Computed values

When Cd4Te3Se (Pmm2) is calculated with r2SCAN+rVV10, the ⟨q_Bader⟩(Cd) is 0.66 e, the ⟨q_Bader⟩(Te) is -0.61 e and the ⟨q_Bader⟩(Se) is -0.81 e.

We ran r2SCAN+rVV10 on K₂NpSe₄Sr (No. 10) and found that its ⟨q_Bader⟩(K) is 0.80 e, its ⟨q_Bader⟩(Sr) is 1.49 e, its ⟨q_Bader⟩(Np) is 1.94 e and its ⟨q_Bader⟩(Se) is -1.26 e.

We ran r2SCAN on Ag₂YZn₂ (No. 139) and found that its ⟨q_Bader⟩(Y) is 1.71 e, its ⟨q_Bader⟩(Ag) is -0.49 e and its ⟨q_Bader⟩(Zn) is -0.36 e.

When C₂₄H₃₆N₁₀Ni (No. 2) is calculated with r2SCAN+rVV10, the ⟨q_Bader⟩(Ni) is 0.94 e, the ⟨q_Bader⟩(C) is 0.40 e, the ⟨q_Bader⟩(N) is -1.27 e and the ⟨q_Bader⟩(H) is 0.06 e.

We ran r2SCAN on MgIrPtGa (F-43m) and found that its ⟨q_Bader⟩(Mg) is 1.64 e, its ⟨q_Bader⟩(Ir) is -1.22 e, its ⟨q_Bader⟩(Pt) is -1.20 e and its ⟨q_Bader⟩(Ga) is 0.79 e.

We ran r2SCAN+rVV10 on Ba₄NaOP₃ (No. 140) and found that its ⟨q_Bader⟩(Na) is 0.80 e, its ⟨q_Bader⟩(Ba) is 1.31 e, its ⟨q_Bader⟩(P) is -1.54 e and its ⟨q_Bader⟩(O) is -1.43 e.

We ran r2SCAN+rVV10 on AuKSeTe₂Zr (No. 11) and found that its ⟨q_Bader⟩(K) is 0.80 e, its ⟨q_Bader⟩(Au) is -0.30 e, its ⟨q_Bader⟩(Zr) is 1.88 e, its ⟨q_Bader⟩(Te) is -0.74 e and its ⟨q_Bader⟩(Se) is -0.91 e.

We ran r2SCAN+rVV10 on BaPdS₂ (No. 63) and found that its ⟨q_Bader⟩(Ba) is 1.51 e, its ⟨q_Bader⟩(Pd) is 0.28 e and its ⟨q_Bader⟩(S) is -0.90 e.